Calculated properties

| compound | symmetry | system | functional | hole effective mass (harmonic mean over directions) [m₀] |
|---|---|---|---|---|
| SnPtS2Se2 | P2/m, No. 10 | free-standing 2D crystal, N = 3 layers | DFT (LDA) | 0.513 |